Computed values

| Compound | Symmetry | System | Theory | Remark | Result |
|---|---|---|---|---|---|
| cubic iridium (Ir) | Fm-3m, no. 225 | (111) cleavage through a layer of interstitial H, 1 H per 2 primitive in-plane unit cells (planar density 7.82 × 10¹⁴ cm⁻²), electrically neutral cell, fracture plane between layers initially 2.22 Å apart | r²SCAN | - | cleavage stress σ at an opening of 0.25 Å (unrelaxed) 27.8 GPa; cleavage stress σ at an opening of 0.39 Å (unrelaxed) 30.4 GPa; cleavage stress σ at an opening of 0.45 Å (unrelaxed) 30.0 GPa; cleavage stress σ at an opening of 0.65 Å (unrelaxed) 25.8 GPa; cleavage stress σ at an opening of 0.9 Å (unrelaxed) 18.8 GPa; cleavage stress σ at an opening of 1.4 Å (unrelaxed) 8.57 GPa |
| wurtzite gallium nitride | - | nearest-neighbor Sn_Ga–Mn_Ga pair, spin state with total moment 4 μB for defect charge +1 and 5 μB for defect charge 0 | HSE06 | - | ε(+/0) − Ev 1.22 eV; Ec − ε(+/0) 1.99 eV |
| a-InGaO (In:Ga = 1:5) | - | Ga atom (bonded to 5 O; 3.65 Å from the defect) at an O vacancy (charge 0; the missing O was bonded to 1 In and 2 Ga; nearest metals In at 1.4 Å, Ga at 1.5 Å, Ga at 2.5 Å, In at 3.4 Å and Ga at 3.6 Å) | LAK on r2SCAN geometries | such values missed their lab check; a learned potential made the glass; the sign means little, as η is near 1 | C_Q (e²qQ/h) of ⁷¹Ga -21.3 MHz |
| H at an interstitial site in amorphous In-Ga-Zn oxide (In:Ga:Zn = 2:1:2 at. ratio) | - | averaged over sites | HISS + transition-state theory with r2SCAN prefactors | a learned potential made the glass; not checked against measurements; in r2SCAN it would probably ionise first at some sites | order of magnitude (log10) of the per-second rate of the lowest-barrier H hop among the metals at 100 °C, charge state -1 1.3; order of magnitude (log10) of the per-second rate of the lowest-barrier H hop among the metals at 250 °C, charge state -1 4.7 |
| unmodified ZrO2(-111) in the monoclinic phase | - | ordered monolayer of the thiol C7H8S (R-SH → RS* + H*, R = benzyl, H* on a surface anion), packing density 2.25 molecules/nm², 1 per supercell | r2SCAN+rVV10 on rev-vdW-DF2 geometries | this kind of calculation missed its lab check; such changes were mostly too negative | vacuum level shift ΔE_vac on coating, excluding band bending -0.43 eV |
| reaction 1/2 [Cu(iPr-amd)]2(g) → Cu(s) + 1/2 HiPr-amd(g) + 1/2 CH3CH(CH3)NC(CH3)NC(CH3)CH3(g) | - | HiPr-amd: N,N'-diisopropylacetamidine, iPr-amd: N,N'-diisopropylacetamidinate | optB88-vdW//rev-vdW-DF2 | this method missed its lab check, putting depositions too far uphill | electronic reaction energy ΔEr -0.02 eV; ΔG at 200 °C with each gas at 1 bar -0.59 eV; ΔG at 300 °C with each gas at 1 bar -0.70 eV; ΔG at 400 °C with each gas at 1 bar -0.81 eV |
| a Ga vacancy near the interface of pseudomorphic Al0.25Ga0.75N on GaN(0001) | - | 6.1 Å into the Al0.25Ga0.75N from interface 2, the N face, (000-1), of GaN against Al0.25Ga0.75N, at a site bonded to 4 N | r²SCAN | one site in one model; the same calculation in HSE06 missed its lab check | effective correlation energy U_eff at charge state -1 0.36 eV; effective correlation energy U_eff at charge state -2 0.39 eV |
| bare Ru(0001) | - | band of the C-H stretch of CH3 bonded to N (the highest in wavenumber of 5 such; one mode per cell) at the reacting site after the step Hf(NMe2)4 → Hf(NMe2)3* + NMe2*, 1.0 nm² cell | rev-vdW-DF2 | not checked against measurements; the product may have lower forms | infrared band strength per cell for out-of-plane polarisation 1.0 km/mol |
| cubic niobium (Nb) | Im-3m, no. 229 | under uniaxial tension along [111], all other stress components relaxed | r²SCAN | - | ε_trans (⊥ load, ⊥ [1-10]) at ε_axial = +25% -6.8 %; ε_trans (⊥ load, ⊥ [1-10]) at ε_axial = +27.5% -7.2 % |
| bixbyite yttrium oxide | - | nearest-neighbor O_i–H_i pair, charge -1, C1 symmetry, local vibrational mode: the 2nd highest of 5, a bend or wag of H across its bond to O | RPBE at r2SCAN's lattice | - | harmonic frequency 1656 cm⁻¹ |
| the gas-phase protolysis Cu(acac)2 + CH3CH(CH3)OH → Cu(CH3CH(CH3)O)(acac) + Hacac | - | Hacac: acetylacetone (enol), acac: acetylacetonate | collision-limit rate theory on PW6B95-D3(BJ)//ωB97X-D3(BJ) | the same calculation in ωB97M-V missed its lab check on rates; no saddle was found, and the real rate may be far lower | common logarithm of an upper bound on the second-order rate coefficient in cm³ molecule⁻¹ s⁻¹ at 100 °C in the infinite-pressure limit -21.9; common logarithm of an upper bound on the second-order rate coefficient in cm³ molecule⁻¹ s⁻¹ at 200 °C in the infinite-pressure limit -19.0; common logarithm of an upper bound on the second-order rate coefficient in cm³ molecule⁻¹ s⁻¹ at 300 °C in the infinite-pressure limit -17.2; common logarithm of an upper bound on the second-order rate coefficient in cm³ molecule⁻¹ s⁻¹ at 400 °C in the infinite-pressure limit -15.9 |
| H interstitial close to the Si(001)/Si2N2O interface | - | 8.4 Å into Si from interface 1, 2 Si bonds at q = +1, 1 Si bonds at q = -1 | TASK | one site in one model; shallow levels aren't counted | charge state of lowest formation energy with EF at the silicon valence band edge 1 e; equilibrium charge state at EF = EC in Si -1 e |
| zinc-blende gallium phosphide | - | nearest-neighbor Si_Ga–N_P pair, most stable configuration of each charge state | HSE06 | not checked against measurements | relaxation volume of the defect with charge 0 -24.5 Å^3; formation energy sensitivity to equibiaxial tensile strain in the (001) plane for the defect with charge 0, ∂E_form/∂ε 153 meV/%; minimum ∂E_form/∂ε over orientations, uniaxial tension along [110] with lateral relaxation, charge state 0 74 meV/%; highest slope of formation energy vs. tensile strain among defect orientations, uniaxial stress along [110], charge 0 76 meV/% |
| SiH2 on the Si-terminated IrSi(011) surface (axes b < a < c) with a precoverage of 15.3 Si per nm² | - | surface cell area 1.57 nm² | rev-vdW-DF2 | the surface itself rearranges; the layer is metastable | shortest Si_ads–Si_surf distance 2.35 Å; adsorbate Si–H bond length 1.50 Å |
| a-InGaO (In:Ga = 1:2) | - | O atom (bonded to 1 In and 2 Ga; 2.58 Å from the defect) at interstitial H (charge -1; as a hydroxyl; nearest metals In at 2.5 Å, In at 2.5 Å, Ga at 2.5 Å, Ga at 2.6 Å and In at 2.6 Å) | HSE06 on r2SCAN geometries | such values missed their lab check; a learned potential made the glass; metals trap two of the electrons, and in HSE06 such forms are almost never as stable as charge +1 | ¹⁷O quadrupolar coupling constant C_Q 5.33 MHz |
| clean β-Si3N4(10-10) surface | - | surface N atom (bonded to H and 2 Si; 0.1 Å below the adsorbate-free surface's top heavy atom) beside reacted HBr (split into Br (on Si) and H (on N)), surface concentration Γ = 0.76 nm⁻² | PBEsol ΔSCF on r2SCAN+rVV10 geometries | its lab check passed, but had no case like this; other products may be lower | N 1s core-level binding energy (CLBE, from the surface's pre-adsorption vacuum level, aligned to one measured peak) 403.48 eV; binding energy offset of the nitrogen 1s photoemission peak from the substrate's own peak -0.18 eV |
| reactant complex of the gas-phase abstraction Rh(MeCp)(chd) + Cl → Rh(cyclo[C(CH2)CHCHCHCH])(chd) + HCl | - | doublet; chd: 1,3-cyclohexadiene | ωB97X-D3(BJ) | - | C-H internuclear distance for the bond broken in going from reactants to products 1.10 Å; MBO(C–H) for the bond broken during the reaction 0.95; r_Cl–H (bond formed during the reaction) 3.48 Å; MBO(Cl–H) for the bond formed during the reaction 0.00 |
| bare Cu2O(111) | - | Al atom (in C4H10Al; bonded to 2 C, and to 2 O of the surface) of reacted AlEt3 (split into C4H10Al (on Cu and O) and C2H5O (with O from the slab, with no bond to the surface)), coverage 0.81 per nm² | PBEsol ΔSCF on r2SCAN+rVV10 geometries | not checked against measurements; another termination may be more stable; the surface is metastable, as it has a lower form; other products may be lower | Al 2p3/2 binding energy shift with respect to Al bound to 3 C in gas-phase triethylaluminum -0.62 eV |
| In-Ga-Zn oxide (amorphous, 4:1:1 metal atomic ratio) | - | O atom (neighbours In at 2.03 Å (which has 5 O), In at 2.11 Å (5 O), In at 2.19 Å (4 O); 2.59 Å from the defect) at an O vacancy (charge +2; the missing O was bonded to 3 In; nearest metals In at 2.3 Å, In at 2.5 Å, In at 2.8 Å, In at 3.0 Å and In at 3.1 Å), broadened by 1 eV, energy scale aligned to the experimental peak of ZnO | r2SCAN with a full core hole | not checked against measurements; a learned potential made the glass | O K-edge σ_abs at peak 1 of 3 0.91 Mb; peak absorption cross section at the oxygen K edge (2nd peak out of 3) 0.71 Mb; O K-edge absorption cross section at the 3rd of 3 peaks 0.44 Mb |
| single Ta adatom at a close-packed step of fcc Co(100) | - | - | RPBE | the adatom is metastable, as it's lower once it enters or rearranges the surface | energy at the lower step edge relative to the terrace -0.489 eV |
| cubic diamond (carbon) | - | Ir_C defect, charge 0, spin 1/2, about C3v symmetry, nucleus: Ir with 12 C at 1.84 to 2.58 Å, part of the defect and with the most spin | HSE06 | - | spin density integrated over the atom's Voronoi cell 0.299 electrons; s-projected spin magnetization within the atom's PAW sphere 0.023 electrons; local p-channel spin population (PAW-sphere projection) 0.042 electrons; d contribution to the site's PAW-sphere spin magnetisation 0.189 electrons; atomic f spin population ρf (PAW sphere) -0.001 electrons |
| α-cristobalite SiO2(101) with 4.9 single silanols per nm² | - | reaction O-Zr(C5H5)(NMe2)2* + H2 → O-ZrH(C5H5)(NMe2)* + HNMe2 (co-reactant's ligand exchange; following O-H* + ZrCp(NMe2)3 → O-Zr(C5H5)(NMe2)2* + HNMe2; the grafted Zr is bonded to one O of the surface), 1.63 nm² cell | HSE06-D3(BJ)//r2SCAN+rVV10 with a ωB97M-V cluster correction | not checked against measurements; includes a rearrangement after desorption; other bonds change too | ΔE for desorption of the volatile product -0.37 eV |
| 4H-SiC | P63mc | vanadium (V, which isn't a vacancy) on Si's site next to interstitial C, 4H polytype, charge 0, spin 1/2, on the quasi-cubic site of Si, about Cs symmetry, nucleus: V with 5 C at 1.87 to 2.04 Å, part of the defect and with the most spin | r2SCAN on HSE06 geometries | - | spin density integrated over the atom's Voronoi cell 0.607 electrons |
| defect complex of Fe_Ga and H near the interface of amorphous HfO2 on amorphous InGaZnO4 | - | depth in a-InGaZnO4 = 2.9 Å, relative to interface 1 | HSE06 | one site in one model; shallow levels aren't counted | thermodynamically stable charge state with EF at the valence band maximum of amorphous InGaZnO4 2 e; stable charge state at the CBM of amorphous InGaZnO4 1 e |
| aqueous [Ru(C6H4O2)3]³⁻ | - | octahedral, doublet, ligand bound by 6 phenolic O; ligand, in any protonation state: catecholate | B3LYP-D4/C-PCM with no outer waters | - | zero-point vibrational energy (ZPVE) 680.6 kJ/mol; coordination number of Ru 6 |
| m-hafnium oxide | - | W_i defect, spin state with total moment 0 μB for defect charge +4 and 1 μB for defect charge +3 | HSE06 | the spin is unsure; a lower electronic state was found; an unsure charge correction; the host also self-traps holes; such energies were too low in their lab check | vertical emission energy for recombination of a valence band hole with the defect in charge state +3 1.39 eV; vertical photoionization energy for hole emission from charge state +4 3.35 eV |
| aqueous oxidation of the Ge-Ge bond of Ge(OGeH3)3-GeH3 (a cluster model of germanium under its native oxide) by HO2⁻ | - | 3 extra explicit H2O, [etchant] = 1 M, multistep oxidation pathway | B3LYP-D4/C-PCM | this method missed its lab check; ωB97M-V's barriers for Ge and SiGe are far above those from measured etch rates | free energy rise between the two structures that determine the ωB97M-V barrier (25 °C) 60.2 kJ/mol |
| a-GaZnO (Ga:Zn = 2:1) | - | O atom (bonded to 3 Ga; 2.53 Å from the defect) at an O vacancy holding two H (charge 0; as two H on metals; the missing O was bonded to 3 Ga; nearest metals Ga at 1.8 Å, Ga at 2.1 Å, Ga at 2.2 Å, Zn at 3.4 Å and Ga at 3.5 Å) | HSE06 on r2SCAN geometries | such values missed their lab check; a learned potential made the glass | ¹⁷O quadrupolar coupling constant C_Q 5.81 MHz |
| molybdenum (Mo) | Im-3m, no. 229 | ordered alloy formed by replacing 1 out of every 16 Mo atoms with Ga, Mo15Ga (Pm-3m), neutral cell, [100] uniaxial tension with lateral and shear stresses relaxed | r²SCAN | not checked against measurements; earlier instabilities weren't tested | ideal tensile strength σ_ideal at the first Cauchy stress maximum 25.7 GPa; nominal tensile strain at the stress maximum 12.5 %; Δσ_ideal/σ_ideal(pure host) -18.4 % |
| bare Pt(111) | - | ordered monolayer of the carboxylic acid C12H24O2 (R-COOH → RCOO* + ½ H2, R = undecyl), 4.28 molecules per nm², 2 per cell | BEEF-vdW on rev-vdW-DF2 geometries | not checked against measurements | reaction energy per molecule relative to the uncoated surface and gas-phase molecules (negative = favorable) -0.57 eV; work function Φ of the uncoated substrate 5.92 eV |
| diamond cubic silicon | - | nearest-neighbor Se_Si–Bi_Si pair, most stable configuration of each charge state | r²SCAN | - | lowest principal value of the elastic dipole tensor for q = +1, EF = E_VBM (positive = expansive) 8.3 eV; intermediate principal value of the force dipole tensor (elastic dipole, positive for dilation of the crystal) in the +1 charge state, EF at the valence band top 8.3 eV; largest elastic dipole eigenvalue at charge +1, Fermi energy at the valence-band maximum (positive if the lattice expands) 17.9 eV |
| bare (111)-oriented silver surface | - | ordered monolayer of the thiol C12H23F3S (R-SH → RS* + ½ H2, R = 12,12,12-trifluorododecyl) | BEEF-vdW on rev-vdW-DF2 geometries | this kind of calculation missed its lab check; without the metal adatoms that real thiolates bind | grafting density σ with minimum energy per molecule (σ = 3.47, 3.97 or 4.63) 3.47 molecules/nm² |